Simulation summary

We ran r²SCAN on the C_O–Cu_i center in baddeleyite-type HfO2 (remark: C_O–Cu_i(+7) may not be converged; a level of C_O–Cu_i may be missing) and found that its metastable (7+/6+) transition level above the valence band is 1.85 eV.